a learned potential, on a structure that the potential relaxed and DFT didn't run on Be3Nb2S6 [Pm] finished: MLIP-relaxed volume (no DFT relaxation) = 15.67 A^3/atom, MLIP formation energy (MLIP-relaxed structure, no DFT relaxation) = -1.226 eV per atom, energy relative to competing phases from a machine-learning potential, on a geometry optimized with the potential but not with DFT = 81 meV/atom
DFT (r2SCAN) run on Mn7ThO12 [Pm] finished: atomic volume = 10.4 A^3/atom
HSEsol run on Rb2SiP2 [Ibam] finished: calculated energy gap = 1.88 eV
r²SCAN+D4 run on CuTaTe2Se [Pnma] finished: atomic volume = 24.5 A^3/atom
DFT (r2SCAN) run on Na3Mn3BiP2 [C2/m] finished: magnetic moment per atom = 0.00 μB/atom
PBEsol+DMFT at 600 K run on Li3NiCr2O6 [P-1] finished: magnetic-ion contribution to the states at the poorer edge of the DMFT gap (0 if there is no gap or a wide band sets it) = 57 %, mean long-time local moment on chromium in dynamical mean-field theory = 2.9 μB
r²SCAN+rVV10 run on Cs3Sn2Br9 [P3m1] finished: atomic volume = 35.9 A^3/atom
DFT (r2SCAN) run on CoTi2Se4 [C2/m] finished: formation energy = -1.09 eV per atom
DFT (r2SCAN) run on Cu4NiO5 [C2/m] finished: atomic volume = 10.4 A^3/atom
DFT (r2SCAN) run on Ca2Fe3O8 [P-1] finished: maximum magnetic moment on an individual atom = 2.97 μB, Js = 0.00 T
DFT (r2SCAN) run on NbRh3B [Pm-3m], (100) face finished: specific surface energy = 1.17 J/m^2
DFT (r2SCAN) run on TiMnPd2 [P4/mmm] finished: formation energy = -0.53 eV per atom